| formula | space group | case | functional | remark | ΔE_sub [eV] |
|---|---|---|---|---|---|
| CuAu-type InGaAs2 | - | germanium-on-indium substitution (GeIn), site fraction 1/8 | PBEsol | - | 0.96 |
| 4H-silicon carbide | - | nitrogen-on-carbon substitution (NC) (site 2 of 2), site fraction 1/16 | LDA | doubtful: it includes the strain energy of another functional's geometry | -0.99 |
| GaAl3PSb2As | No. 6 | tin-on-antimony substitution (SnSb) (next to 4 Al), site fraction 1/8 | PET-OMat-S (machine-learned potential) | - | 1.03 |
| Ga4Al3As7 | P1 | Si substituting for As (site 6 of 7), 1 in 14 | LDA | doubtful | 1.83 |
| Pb3S2Te | No. 164 | arsenic-on-tellurium substitution (AsTe), site fraction 1/4 | PBEsol | doubtful: it includes the strain energy of another functional's geometry | 1.23 |
| Th3B2C3 | No. 10 | sulfur-on-boron substitution (SB), site fraction 1/8 | MACE-MPA-0 (machine-learned potential) | - | -0.63 |
| W3MoO12 | No. 75 | niobium-on-tungsten substitution (NbW) (site 1 of 3), site fraction 1/6 | r2SCAN | - | 0.45 |
| Sr2NCl (strontium nitride chloride) | No. 166 | oxygen-on-nitrogen substitution (ON), biaxial ε∥ = +1% on (0001), doping level 1/7 | PBE | doubtful: it includes the strain energy of another functional's geometry | -2.86 |
| 3R-copper indium oxide | - | chlorine-on-oxygen substitution (ClO), site fraction 1/14 | PBEsol | - | 2.65 |
| Hf4WC5 | No. 166 | zirconium-on-hafnium substitution (ZrHf) (site 1 of 2), site fraction 1/12 | SevenNet-0 (machine-learned potential) | - | 0.17 |
| LiAg3O2 | No. 72 | cadmium-on-lithium substitution (CdLi), site fraction 1/4 | PBEsol | - | 2.50 |
| TaMoS4 | No. 187 | bromine-on-sulfur substitution (BrS) (next to 3 Ta), site fraction 1/16 | PBE+D3(BJ) | - | -0.10 |
| TaNbMo2Co8 | P3m1 | Cr substituting for Mo (next to 12 Co, 3 Mo and 1 Ta), 1 in 6 | r2SCAN | doubtful: it includes the strain energy of another functional's geometry | 0.32 |
| LiPdGa2 | No. 225 | lead-on-gallium substitution (PbGa), site fraction 1/16 | MACE-MPA-0 (machine-learned potential) | - | 1.07 |
| Ge2N2O | No. 8 | chlorine-on-oxygen substitution (ClO), site fraction 1/6 | PBE | doubtful: it includes the strain energy of another functional's geometry | 3.45 |
| GeSi5N8 | No. 6 | carbon-on-nitrogen substitution (CN) (site 6 of 8), site fraction 1/16 | PBEsol | - | 3.82 |